First-principles data

At the SevenNet-0 (machine-learned potential) level, ZrPt2Cu [I4/mmm] shows a mean atomic volume of 16.1 Å³ per atom.
At the DFT (PBEsol) level, Ga3AlN3P [Ima2, #46] shows a mean atomic volume of 13.2 Å³ per atom.